Simulation summary

| formula | symmetry | case | method | remark | calculated minimum vertical band gap [eV] | experimental value |
|---|---|---|---|---|---|---|
| C | Fd-3m | (111) surface, 12.3 Å film, hydrogen-capped | PBE | doubtful | 4.361 | bulk C (diamond, Fd-3m): smallest direct gap 7.3 eV |
| cubic CdTe | - | (110) face, 4.7 Å thick film | HSE06@PBE | - | 2.610 | bulk CdTe (F-43m): band gap 1.45 eV (bulk) |
| rhombohedral MgSnSSe | R3m | (112̄0) face, 5.9 Å thick film | LDA | - | 1.851 | - |
| rhombohedral InSbSeTe₂ | R3m | ultrathin sheet, 2 monolayers | PBE+D3(BJ) | doubtful: the gap is so narrow that the bands may be crossed or inverted | 0.296 | - |
| WZ GaAs | - | (101̄0) face, 6.9 Å thick film | revPBE+D3(BJ) | - | 1.257 | bulk GaAs (F-43m): band gap 1.5 eV (300 K) |
| orthorhombic ordered Ga₀.₆Al₀.₄As₀.₂Sb₀.₈ | Imm2 | - | LDA | - | 0.177 | - |
| wurtzite MgTe | P63mc | (11-20) surface, 6.8 Å film | HSE06@PBE | - | 3.489 | bulk MgTe (β, wurtzite, P63mc): band gap 3.49 eV (direct) |
| cinnabar-type HgTe | - | (101̄0) face, 9.6 Å thick film | HSE06@PBE | - | 1.246 | bulk HgTe (F-43m): band gap 0.0 eV (300 K) |